Calculated properties

compound	space group	method	shear modulus (Hill average) [GPa]	Young's modulus (Hill average) [GPa]	elastic constant C11 [GPa]	elastic constant C12 [GPa]	elastic constant C13 [GPa]	elastic constant C33 [GPa]
hexagonal NaCdSb (sodium cadmium antimonide)	#194	GGA-PBEsol	13.36	34.05	84.64	39.85	15.90	13.99
hexagonal intermetallic Au2Ag3In	#187	SevenNet-l3i5 (machine-learned potential)	13.22	37.94	105.3	89.37	90.18	138.3
ScCdInO4	R3m	MACE-MPA-0 (machine-learned potential)	34.96	96.10	192.0	119.5	80.62	205.3
InGa5BSb7	R3m	GGA-PBEsol	29.23	74.06	91.99	34.66	28.25	111.4